formula  system  theory  remark  result
2H-MoTe$_{2}$:Si (P63/mmc, [Si] = 5.4×10²⁰ cm⁻³, 2.08% of Te sites)  ordered uncharged dopants in a bulk layered crystal, r2SCAN+rVV10-optimized lattice of the undoped material, spin-orbit effects ignored  TASK on r2SCAN+rVV10 geometries  not checked against measurements  energy of the lowest split conduction-band-edge level in the doped crystal relative to the undoped edge -0.022 eV; unfolded spectral weight of the lowest component of the split conduction band minimum 73 %; change in energy on doping of the second-lowest level arising from the conduction band edge splitting 0.042 eV; spectral weight carried by the second-lowest level arising from the conduction-band-edge splitting 14 %
As_S-doped HfS$_{2}$ (P-3m1) at 2.08% site fraction, 6.2×10²⁰ As/cm³  ordered uncharged dopants in a bulk layered crystal, r2SCAN+rVV10-optimized lattice of the undoped material, spin-orbit effects ignored  TASK on r2SCAN+rVV10 geometries  not checked against measurements  doping-induced shift of the lowest level of the split conduction band edge (minority spin) -0.005 eV; spectral weight of the lowest minority-spin CBM-derived level 88 %; shift due to doping of the second-lowest minority-spin level arising from the splitting of the conduction band minimum (CBM) 0.191 eV; host CBM character of the second-lowest CBM-derived minority-spin level 8 %
cubic BN (F-43m) containing 5.3×10²¹ cm⁻³ substitutional Se on N sites (6.25% site fraction)  neutral dopants arranged periodically, fixed undoped r2SCAN cell, without spin-orbit interaction  DFT-r2SCAN  not checked against measurements  energy of the lowest split conduction-band-edge level in the doped crystal relative to the undoped edge -0.888 eV; unfolded spectral weight of the lowest component of the split conduction band minimum 31 %; change in energy on doping of the second-lowest level arising from the conduction band edge splitting -0.154 eV; spectral weight carried by the second-lowest level arising from the conduction-band-edge splitting 66 %
GaSb (F-43m) with C on 3.12% of the Ga sites (5.5×10²⁰ cm⁻³)  periodic array of neutral dopants, at the undoped r2SCAN+rVV10 lattice, no spin-orbit coupling  TASK on r2SCAN geometries  not checked against measurements; its carriers are neither clearly free nor bound; the conduction band edge is ill-defined  energy of the lowest split conduction-band-edge level in the doped crystal relative to the undoped edge -0.926 eV; unfolded spectral weight of the lowest component of the split conduction band minimum 30 %; change in energy on doping of the second-lowest level arising from the conduction band edge splitting 0.129 eV; spectral weight carried by the second-lowest level arising from the conduction-band-edge splitting 56 %; change in energy on doping of the third-lowest component of the split conduction band edge 0.687 eV; third-lowest split CB-edge level spectral weight 7 %
germanium-doped diamond (Fd-3m, 1.56% of C sites substituted, 2.8×10²¹ cm⁻³)  neutral dopants arranged periodically, fixed undoped r2SCAN cell, without spin-orbit interaction  TASK on r2SCAN geometries  not checked against measurements  energy of the lowest split conduction-band-edge level in the doped crystal relative to the undoped edge -0.049 eV; unfolded spectral weight of the lowest component of the split conduction band minimum 53 %; change in energy on doping of the second-lowest level arising from the conduction band edge splitting 0.044 eV; spectral weight carried by the second-lowest level arising from the conduction-band-edge splitting 42 %
heavily tin-doped GaAs (F-43m, 1.4×10²¹ dopant atoms/cm³ on 6.25% of the arsenic sites)  neutral dopants arranged periodically, fixed undoped r2SCAN cell, without spin-orbit interaction  LAK on r2SCAN geometries  not checked against measurements  energy of the lowest split conduction-band-edge level in the doped crystal relative to the undoped edge 0.153 eV; unfolded spectral weight of the lowest component of the split conduction band minimum 86 %; change in energy on doping of the second-lowest level arising from the conduction band edge splitting 0.798 eV; spectral weight carried by the second-lowest level arising from the conduction-band-edge splitting 8 %
heavily silicon-doped AlSb (F-43m, 1.1×10²¹ dopant atoms/cm³ on 6.25% of the aluminum sites)  ordered neutral dopants, r2SCAN+rVV10 lattice parameters of the pristine host, spin-orbit coupling neglected  LAK on r2SCAN geometries  not checked against measurements; its carriers are neither clearly free nor bound; the conduction band edge is ill-defined  energy change from undoped to doped crystal for the lowest majority-spin sublevel of the conduction band minimum -0.278 eV; fraction of the majority-spin conduction-band-edge spectral weight in the lowest of its split levels 40 %; ΔE on doping (2nd-lowest sublevel of the split CB edge, majority spin) 0.041 eV; w$_{2}$ of the split conduction band minimum (majority spin) 57 %
ZnO (space group P63mc) doped with 2.6×10²¹ cm⁻³ Pb (6.25% of the Zn sublattice)  neutral dopants arranged periodically, fixed undoped r2SCAN cell, without spin-orbit interaction  TASK on r2SCAN geometries  not checked against measurements; the conduction band edge is ill-defined  energy of the lowest split conduction-band-edge level in the doped crystal relative to the undoped edge -1.959 eV; unfolded spectral weight of the lowest component of the split conduction band minimum 30 %; change in energy on doping of the second-lowest level arising from the conduction band edge splitting 0.809 eV; spectral weight carried by the second-lowest level arising from the conduction-band-edge splitting 57 %
SiC (polytype 3C, space group F-43m, dopant Se, C-site dopant occupancy 6.25%, concentration 3.0×10²¹ cm⁻³)  neutral dopants arranged periodically, fixed undoped r2SCAN cell, without spin-orbit interaction  DFT-r2SCAN  not checked against measurements  energy of the lowest split conduction-band-edge level in the doped crystal relative to the undoped edge -1.231 eV; unfolded spectral weight of the lowest component of the split conduction band minimum 32 %; change in energy on doping of the second-lowest level arising from the conduction band edge splitting 0.107 eV; spectral weight carried by the second-lowest level arising from the conduction-band-edge splitting 66 %
2H-WSe2 (P63/mmc) with Ge on 2.08% of the Se sites (6.7×10²⁰ cm⁻³)  bulk layered crystal, periodic array of neutral dopants, at the undoped r2SCAN+rVV10 lattice, no spin-orbit coupling  TASK on r2SCAN+rVV10 geometries  not checked against measurements  energy of the lowest split conduction-band-edge level in the doped crystal relative to the undoped edge -0.066 eV; unfolded spectral weight of the lowest component of the split conduction band minimum 29 %; change in energy on doping of the second-lowest level arising from the conduction band edge splitting 0.033 eV; spectral weight carried by the second-lowest level arising from the conduction-band-edge splitting 60 %
ZnSe (F-43m) with In on 6.25% of the Zn sites (1.4×10²¹ cm⁻³)  periodic array of neutral dopants, at the undoped r2SCAN lattice, no spin-orbit coupling  LAK on r2SCAN geometries  not checked against measurements; its carriers are neither clearly free nor bound; the conduction band edge is ill-defined  energy change from undoped to doped crystal for the lowest majority-spin sublevel of the conduction band minimum -0.463 eV; fraction of the majority-spin conduction-band-edge spectral weight in the lowest of its split levels 72 %; ΔE on doping (2nd-lowest sublevel of the split CB edge, majority spin) 0.628 eV; w$_{2}$ of the split conduction band minimum (majority spin) 27 %
AlP (F-43m) with Te on 3.12% of the P sites (7.6×10²⁰ cm⁻³)  periodic array of neutral dopants, at the undoped r2SCAN lattice, no spin-orbit coupling  HSE06 on r2SCAN geometries  not checked against measurements  energy of the lowest split conduction-band-edge level in the doped crystal relative to the undoped edge -0.251 eV; unfolded spectral weight of the lowest component of the split conduction band minimum 33 %; change in energy on doping of the second-lowest level arising from the conduction band edge splitting 0.002 eV; spectral weight carried by the second-lowest level arising from the conduction-band-edge splitting 66 %
Si$_{3}$Ge:Mn (P-4m2, [Mn] = 7.5×10²⁰ cm⁻³, 6.25% of Ge sites)  neutral dopants arranged periodically in an ordered alloy, fixed undoped r2SCAN cell, without spin-orbit interaction  LAK on r2SCAN geometries  not checked against measurements  doping-induced shift of the lowest level of the split conduction band edge (minority spin) -0.047 eV; spectral weight of the lowest minority-spin CBM-derived level 64 %; shift due to doping of the second-lowest minority-spin level arising from the splitting of the conduction band minimum (CBM) 0.281 eV; host CBM character of the second-lowest CBM-derived minority-spin level 27 %
AlSb (F-43m) with C on 3.12% of the Sb sites (5.4×10²⁰ cm⁻³)  periodic array of neutral dopants, at the undoped r2SCAN+rVV10 lattice, no spin-orbit coupling  LAK on r2SCAN geometries  not checked against measurements; the conduction band edge is ill-defined  energy of the lowest split conduction-band-edge level in the doped crystal relative to the undoped edge -0.031 eV; unfolded spectral weight of the lowest component of the split conduction band minimum 51 %; change in energy on doping of the second-lowest level arising from the conduction band edge splitting 0.088 eV; spectral weight carried by the second-lowest level arising from the conduction-band-edge splitting 43 %